| formula | symmetry | system | method | outward displacement of the outermost N atoms relative to the slab centre [Å] |
|---|---|---|---|---|
| manganese gold nitride Mn3AuN | No. 221 | (111)-oriented surface, terminated by a half layer of N over Mn3Au | r²SCAN | -0.22 |